According to PBEsol on HSE06 geometries, Cuᵢ-Sc(Hf) in monoclinic hafnia [P2₁/c, monoclinic] (charge -1, spin 1/2, about C1 symmetry, nucleus: Hf with 7 O at 2.03 to 2.28 Å, 4.35 Å from the atom with the most spin) (remark: hardly checked against measurements for such a metal; this charge is never the stable one; the orbital term is left out, and may be large; the isotropic part lacks core polarization) has an isotropic ¹⁷⁷Hf hyperfine coupling a of 47.8 MHz and an axial ¹⁷⁷Hf hyperfine coupling b (A∥ = a + 2b) of 1.36 MHz.